PBEsol+SOC gives Ti3Ag5 [Amm2] (remark: doubtful: it includes the strain energy of another functional's geometry) an energy of mixing from Ti and Ag in the P63/mmc structure of 76.66 meV/atom.

PBEsol predicts that Ti3Ag [P63/mmc] (remark: doubtful: the cell and its end members may not have kept one structure) has an energy of mixing from Ti and Ag in the P63/mmc structure of 82.29 meV/atom.